transition-state theory on r2SCAN+rVV10 predicts that the reaction Ru(EtCp)2 → C14H17Ru* + H* (by C-H scission, on the surface's metal atoms; Ru(EtCp)2 = bis(ethylcyclopentadienyl)ruthenium) at a full inhibitor layer of hexamethyldisilazane (bound by SiMe3(NHSiMe3) → Si2C6H18N* + ½ H2; 1.7 per nm²) on TiN (100), bare (1.78 nm² cell, gas at 10 Pa) (remark: not checked against measurements; assumes that the H is carried off; its electronic state is in doubt; with estimated vibrations) has a log10(net TOF / s⁻¹) at 150 °C, without competing reactions of -15.6, a log10(net TOF / s⁻¹) at 250 °C, without competing reactions of -12.8 and a log10(net TOF / s⁻¹) at 350 °C, without competing reactions of -10.8. transition-state theory on r2SCAN+rVV10 predicts that the reaction [C6H6N]* + Mo(MeCp)(CO)2(NO) → [C6H6N]Mo(MeCp)(CO)(NO)* + CO (Mo(MeCp)(CO)2(NO) = dicarbonyl(methylcyclopentadienyl)(nitrosyl)molybdenum) at a full inhibitor layer of aniline (bound by aniline + OH* → C6H6N* + H2O; 4.5 per nm²) on amorphous Al2O3 with 7.2 OH/nm² (1.11 nm² cell, gas at 10 Pa) (remark: not checked against measurements; from a constrained structure, not a true saddle; one patch of a glass that a learned potential made; the final products' energy is unknown; the slab has a lower form; with estimated vibrations) has a log10(net TOF / s⁻¹) at 150 °C, without competing reactions of -53.3, a log10(net TOF / s⁻¹) at 250 °C, without competing reactions of -43.7 and a log10(net TOF / s⁻¹) at 350 °C, without competing reactions of -37.1.